DFT results

Task: estimate the r2SCAN+D3(BJ)-ATM result for Rh2PdZn3 (space group P4/mmm) ((100) biaxial strain, ε = -0.5%).
Answer: mean atomic volume 13.3 Å³/atom

Task: estimate the LDA result for Ti2NiPtGe2 (space group P-4m2).
Answer: mean atomic volume 15.5 Å³/atom